First-principles data

[r2SCAN+rVV10] clean Cu(111), surface Cu atom (bonded to 9 Cu, and to N of the adsorbate; 0.2 Å above the adsorbate-free surface's top heavy atom) beside intact adsorbed HNEtMe, adsorbate coverage of 1.14 per nm²: shortest bond length Cu-Cu = 2.54 Å, longest bond length Cu-Cu = 2.62 Å, bond length Cu-N (to the adsorbate) = 2.13 Å